Simulation summary

transition-state theory on r2SCAN+rVV10 predicts that the reaction O-[C4H12NSi]* + HfI4 → O-HfI3* + [C4H12NSi]I at a full inhibitor layer of bis(dimethylamino)dimethylsilane (bound by SiMe2(NMe2)2 + H* → SiC4H12N* + C2H7N; 1.7 per nm²) on a-HfO2 with an OH site density of 6.7 sites/nm² (1.19 nm² cell, gas at 10 Pa) (remark: not checked against measurements; an unconfirmed saddle; one patch of a glass that a learned potential made; with estimated vibrations) has a log10(r_net / s⁻¹) per site at 150 °C, competing reactions neglected of -18.6, a log10(r_net / s⁻¹) per site at 250 °C, competing reactions neglected of -15.6 and a log10(r_net / s⁻¹) per site at 350 °C, competing reactions neglected of -13.5.

RPBE//r2SCAN+rVV10 gives bis(ethylbenzene)molybdenum adsorbed on Ru(0001) (clean surface) (1.01 nm² cell) (remark: not checked against measurements; a structure isn't fully relaxed; crowded by its periodic images; the adsorbed molecule has a nearly broken bond) a molecular adsorption energy, E(surface + molecule) − E(surface) − E(molecule) of 0.80 eV.

r2SCAN ΔSCF on r2SCAN+rVV10 geometries gives a C atom (in C3H9Si; bonded to 3 H and Si) of reacted SiHMe3 (split into C3H9Si (on W) and H (on W)) on bare W(110) slab (coverage 0.88 per nm²) (remark: its lab check passed, but had no case like this; other products may be lower) an EB(C 1s) (EF = 0, calibrated to one experimental line) of 283.77 eV.

DD-PBE0 on r2SCAN+rVV10 geometries gives rutile-type TiO2 ((101) film at -1% biaxial strain, space group P21/c) (remark: not checked against measurements) a calculated E_gap of 3.0 eV.

r2SCAN+rVV10//rev-vdW-DF2 predicts that the reaction HCOOH* + Cl* → HCOO* + HCl* on Mo(110) (remark: the same calculation in rev-vdW-DF2 missed its lab check) has a transition-state energy relative to the separately adsorbed reactants of 1.50 eV.

r2SCAN+rVV10 predicts that AuMe3(PMe3) adsorbed on α-cristobalite SiO2(101) with 4.9 single silanols per nm² (coverage 0.61 per nm², intact) has a minimum nonbonded C(ads)···H(surf) distance of 2.12 Å and a largest change in Au–P bond distance upon adsorption of 0.016 Å.

transition-state theory on RPBE//r2SCAN+rVV10 gives the etch step (*Ge)(*GeF)(*Si)SiF + HF(g) → (*Ge)(*GeF)SiF2 + *SiH (HF breaking the Si-Si back bond) on Si0.5Ge0.5(100)-(2×1), with one F on each dimer atom (at the Si that starts bonded to F at 1.59, Si at 2.35, Ge at 2.39 and Ge at 2.47 Å, whose 2.35 Å bond breaks, 1.22 nm² cell) (remark: r2SCAN+rVV10 missed its lab check on barriers; one random arrangement of the alloy) a log10 of the elementary-step rate per free surface site in s⁻¹ from the gas at p = 1 Torr and T = 25 °C of -21.6, a log10 of the elementary-step rate per free surface site in s⁻¹ from the gas at p = 1 Torr and T = 250 °C of -11.1 and a log10 of the elementary-step rate per free surface site in s⁻¹ from the gas at p = 1 Torr and T = 600 °C of -5.5.

As measured, Co (Fm-3m) has a mean surface energy of 1.95 J/m² (solid at melting point). LDA on rescaled PBEsol geometries gives a Co(11-28) slab in P63/mmc (unreconstructed, vicinal to (0001)) (remark: not checked against measurements) a surface energy per unit area of 3.3 J m-2.

HSE06 gives a Si dangling bond (backed by two Si and one Ge) with added H near the interface of SiO2 on Si0.75Ge0.25(110) strained to Si (0.9 Å into the Si0.75Ge0.25 from interface 2) (remark: one site in one model; a lower structure may be missing; this method missed its lab check) a binding energy (positive if bound) relative to interstitial H 9.5 Å into the Si0.75Ge0.25 (Fermi level at the VBM of Si0.75Ge0.25) of 2.15 eV, a binding energy (positive if bound) relative to interstitial H 9.5 Å into the Si0.75Ge0.25 (Fermi level at mid-gap of Si0.75Ge0.25) of 2.60 eV and a binding energy (positive if bound) relative to interstitial H 9.5 Å into the Si0.75Ge0.25 (Fermi level at the CBM of Si0.75Ge0.25) of 2.21 eV.

scalar-relativistic CCSD(T) predicts that a free pair of neutral phosphorus and manganese atoms (lowest electronic state found, relative to the separate atoms) (remark: not checked against measurements) has a V(r = 1.2 Å) of 25.37 eV, a V(r = 1.3 Å) of 16.02 eV, a V(r = 1.4 Å) of 9.751 eV, a V(r = 1.5 Å) of 5.663 eV, a V(r = 1.6 Å) of 3.033 eV and a V(r = 1.8 Å) of 0.445 eV.

r2SCAN ΔSCF gives interstitial H next to interstitial H in CaF2 in Fm-3m (charge 0, atom: Ca with 8 F at 2.34 to 2.38 Å and 1 H at 2.55 Å, 2.5 Å from the defect) (remark: such values missed their lab check, which had only other elements) a change in calcium 2p binding energy from its perfect-crystal value of 0.11 eV, an initial-state component of the calcium 2p XPS chemical shift, referenced to the defect-free host of 0.13 eV and a final-state relaxation contribution to the Ca 2p BE shift from the perfect-lattice value of -0.02 eV.

HSE06 on r2SCAN geometries predicts that a Zn atom (bonded to 4 O at 1.92 to 2.08 Å) in amorphous mixed oxide of indium, gallium and zinc in the atomic proportions 1:3:2 (defect-free, quenched sample 3) (remark: such values missed their lab check; a learned potential made the glass) has a C_Q (e²qQ/h) of ⁶⁷Zn of 17.6 MHz.